First-principles data

Q: What does DFT (LDA) give for Y2Ni2Si (space group Immm) (on the lattice of Sc2Ni2Si)?
A: The calculated E_gap is 0.00 eV.